DFT results

At the r²SCAN+rVV10 level, the band of the antisymmetric C-H stretch of CH3 bonded to N (the higher in wavenumber of 2 such; 5 modes per cell) at the reacting site after the step O-SiMe3* + Sn(NMe2)4 → O-Sn(NMe2)3* + SiMe3(NMe2) (earlier: SiMe3(NMe2) binds at O-H and loses NMe2 as HNMe2) on α-cristobalite SiO₂(101) with a single-silanol density of 4.9 nm⁻² (1.6 nm² cell) (remark: the product may have lower forms) shows a mean internuclear distance r of the bonds taking part in the stretch of 1.092 Å and a bond-projected interatomic force constant in Cartesian coordinates of 30.1 eV/Å².

According to rev-vdW-DF2, the band of the Hf-O stretch of OH bonded to Hf and Zr (one mode per cell) at the reacting site after the step O-H* + ZrCl4 → O-ZrCl3* + HCl on hydroxyl-terminated monoclinic HfO₂(1̄11) with 2.3 terminal and 2.3 bridged OH per nm² (1.3 nm² cell) (remark: the product may have lower forms) has a mean internuclear distance r of the bonds taking part in the stretch of 2.157 Å.

According to DFT-PBEsol, the band of the antisymmetric Si-C stretch of CH3 bonded to Si (mixed with the rock of CH3 bonded to Si; skeletal bend at Si bonded to two C and two O; one mode per cell) at the reacting site after the step O-H* + O-SiMe2(NMe2)* → (O)2SiMe2* + HNMe2 (earlier: SiMe2(NMe2)2 binds at O-H and loses NMe2 as HNMe2) on a-InGaZnO₄ (6.9 OH/nm²) (1.2 nm² cell) (remark: one small patch, and a learned potential made the glass; the product may have lower forms) has a mean internuclear distance r of the bonds taking part in the stretch of 1.872 Å.

According to rev-vdW-DF2, the band of the symmetric N-C stretch of CH3 bonded to N (2 modes per cell) at the reacting site after the step N-H* + HfCp(NMe2)3 → N-Hf(C5H5)(NMe2)2* + HNMe2 on (0001) face of beta-Si₃N₄ carrying 6.0 NH₂ sites and 6.0 NH sites per nm² (1.5 nm² cell) (remark: the product may have lower forms) has a mean internuclear distance r of the bonds taking part in the stretch of 1.457 Å.

According to rev-vdW-DF2, the band of the C-C stretch of CH bonded to two C and Ru (mixed with the bend of CH bonded to two C and two Ru; the 2nd highest in wavenumber of 4 such; one mode per cell) at the reacting site after the step RuCp2 → C10H9Ru* + H* (RuCp2 dissociates at a C-H bond of a ring) on Ru(0001) (clean) (1.0 nm² cell) (remark: the product may have lower forms) has a mean internuclear distance r of the bonds taking part in the stretch of 1.439 Å.

According to r²SCAN+rVV10, the band of the symmetric Mo-C stretch of CH3 bonded to three Mo (one mode per cell) at the reacting site after the step Pt(MeCp)Me3 → Pt(MeCp)Me2* + Me* on bare Mo(110) (1.1 nm² cell) (remark: other bonds also changed, which the equation doesn't show; the product may have lower forms) has a mean internuclear distance r of the bonds taking part in the stretch of 2.377 Å and a bond-projected interatomic force constant in Cartesian coordinates of 3.2 eV/Å².